First-principles data

According to HSE06 on r²SCAN+rVV10 geometries, 2H-MoTe2:Re (P63/mmc, 12.5% Mo-site substitution, [Re] = 1.6×10²¹ cm⁻³) (bulk layered, fixed cell of the undoped crystal (r2SCAN+rVV10), periodic neutral dopants, C2v site, SOC excluded) (remark: not checked against measurements; another form is close in energy, and other methods may prefer it; one dopant per cell can't show mixed charge states) has a free carriers per dopant in the host bands of 0.00.
According to DFT-r2SCAN, InP (F-43m) with Sc on 6.25% of the In sites (1.2×10²¹ cm⁻³) (periodic array of neutral dopants, at the undoped r2SCAN+rVV10 lattice, no spin-orbit coupling) (remark: not checked against measurements) has a free carriers per dopant in the host bands of 0.00.
At the LAK on r²SCAN geometries level, hexagonal ZnO (P63mc) with Mn substituting for 6.25% of the Zn atoms (2.6×10²¹ cm⁻³) (non-SOC calculation, ordered array of neutral impurities, host at its undoped r2SCAN lattice constants) (remark: not checked against measurements; one dopant per cell can't show mixed charge states) shows a free carriers per dopant in the host bands of 0.00.